DFT results

When monoclinic Ag2HfIrO5 (P21/c) is calculated with r2SCAN meta-GGA, the computed energy gap is 0.00 eV.

We ran r2SCAN+U on Gd2VO5 (C2/c) and found that its computed energy gap is 1.25 eV.

We ran r2SCAN+rVV10 on monoclinic MnSb2Se5 (P21/m) and found that its computed energy gap is 0.00 eV.

We ran r2SCAN meta-GGA on hexagonal NiGa (P6/mmm) and found that its computed energy gap is 0.00 eV.

When tetragonal Ag2HgMoS4 (I-42m) is calculated with HSE06 hybrid DFT, the computed energy gap is 0.00 eV.

When monoclinic Cs2AuBi (P21/m) is calculated with HSE06 hybrid DFT, the computed energy gap is 1.09 eV.

We ran r2SCAN meta-GGA on rhombohedral YMgScZrO6 (R3) and found that its computed energy gap is 5.18 eV.

As measured, SnGeS3 (monoclinic) has a band gap of 2.23 eV. When SnGeS3 (C2/m) is calculated with rev-vdW-DF2, the computed energy gap is 1.55 eV.